Computed values

[PBEsol on r2SCAN+rVV10 geometries] MFM capacitor at V = 0 (film: Pca21 Hf₀.₅Zr₀.₅O₂ (001), both electrodes: TiN (111) with N termination), 8 cation planes thick, ordered alloy, rock-salt TiN strained to fit the film, abrupt single-domain model, polarization counted from cubic fluorite, with 1/2 O removed for each outermost cation at its top interface, polarized toward the top interface (remark: not checked against measurements; an electrode reconstructed; an electrode reconstructed in the reference capacitor; includes any change in the interface's reconstruction): uncorrected energy cost of removing oxygen from the stoichiometric interface, with O₂ at 0 K as reference = 1.91 eV per O removed